{"formula": "C₁₂H₁₂O₄", "sg": "P2₁", "xc": "r²SCAN + spin-orbit coupling", "valence spin splitting [meV]": 0.00, "conduction spin splitting [meV]": 0.00}
{"formula": "Li₂TlVSe₄", "sg": "I-42m", "xc": "r²SCAN + spin-orbit coupling", "valence spin splitting [meV]": 1, "valence spin splitting coefficient α [eV Å]": 0.10, "conduction spin splitting [meV]": 0.00}